First-principles data

r²SCAN run on Ti2CuSi2 (P4/mbm), (201) surface finished: E_vac − E_F = 4.44 eV
r²SCAN run on Fe₇Ni₅ (Cmmm, orthorhombic), (201) slab finished: E_vac − E_F = 4.87 eV
r²SCAN run on Heusler-type Mn₃Si, (110) slab finished: E_vac − E_F = 4.74 eV
r2SCAN+D4 run on AlCY (Cmcm, orthorhombic), (011) slab finished: E_vac − E_F = 3.16 eV
r²SCAN run on PrSi (Pnma), (110) surface finished: E_vac − E_F = 3.05 eV
r²SCAN run on CaCu5 (P6/mmm), (11-20) surface finished: E_vac − E_F = 3.88 eV
r²SCAN run on Sc₃Si₃V₂ (P6₃/mcm, hexagonal), (101̄2) slab finished: E_vac − E_F = 3.78 eV
r²SCAN run on La₂O₂Pb (I4/mmm, tetragonal), (102) slab finished: E_vac − E_F = 2.53 eV
r²SCAN run on C₄Sc₅Zr (C2/m, monoclinic), (101̄) slab finished: E_vac − E_F = 3.36 eV
PBEsol run on NiAs-type AsTi, (202̄1) slab finished: E_vac − E_F = 3.89 eV
r²SCAN run on HfNi2 (I4/mmm), (001) surface, no spin finished: E_vac − E_F = 4.51 eV
r²SCAN run on InPt (C2/m, monoclinic), (010) slab finished: E_vac − E_F = 4.60 eV
r²SCAN run on Au₃CaSn₂ (C2/m, monoclinic), (001) slab finished: E_vac − E_F = 4.39 eV
r²SCAN run on Ag₂Ca₆Hg (Immm, orthorhombic), (101) slab finished: E_vac − E_F = 3.09 eV
r²SCAN run on La3Ti2N6 (I4/mmm), (001) surface finished: E_vac − E_F = 3.67 eV
r²SCAN run on AlPdY₂ (P4/mmm, tetragonal), (110) slab finished: E_vac − E_F = 3.44 eV
r²SCAN run on EuGe2-type Ge₂Sr, (101̄1) slab finished: E_vac − E_F = 3.39 eV
r²SCAN run on Ho₂In (P6₃/mmc, hexagonal), (112̄0) slab finished: E_vac − E_F = 3.43 eV
r²SCAN run on RuTa₅ (C2/m, monoclinic), (201) slab finished: E_vac − E_F = 4.08 eV
r²SCAN run on CoFe₆Si (P4/mmm, tetragonal), (112) slab finished: E_vac − E_F = 4.81 eV
r²SCAN run on Ag7Al3 (Pmmn), (301) surface finished: E_vac − E_F = 4.44 eV
r2SCAN+rVV10 run on CPtZr₃ (Pnma, orthorhombic), (001) slab finished: E_vac − E_F = 2.81 eV
r²SCAN run on MoSi2-type Zr2Pd (I4/mmm), (107) surface finished: E_vac − E_F = 3.73 eV
r²SCAN run on Ca₂Eu₂In₂N (I4₁/amd, tetragonal), (112) slab finished: E_vac − E_F = 2.48 eV
r2SCAN+rVV10 run on CuGa₈Sc₂ (P4/mmm, tetragonal), (112) slab finished: E_vac − E_F = 4.30 eV
RPBE run on Ge₆Mn₆Tb (P6/mmm, hexagonal), (101̄1) slab finished: E_vac − E_F = 4.37 eV
r²SCAN run on Al₄Fe₅Si (C2/m, monoclinic), (010) slab finished: E_vac − E_F = 4.43 eV
PBEsol run on CoGe₂ (Cmce, orthorhombic), (311) slab, no spin finished: E_vac − E_F = 4.66 eV
r²SCAN run on Au₄Cu₃Mg (I4/mmm, tetragonal), (100) slab finished: E_vac − E_F = 4.59 eV
r²SCAN run on AgSbSnY (P4/nmm, tetragonal), (103) slab finished: E_vac − E_F = 4.26 eV
r2SCAN+rVV10 run on ScZr4Te4 (I4/m), (110) surface finished: E_vac − E_F = 3.64 eV
r2SCAN+rVV10 run on OsReTi₂ (Fm3̄m, cubic), (210) slab finished: E_vac − E_F = 4.19 eV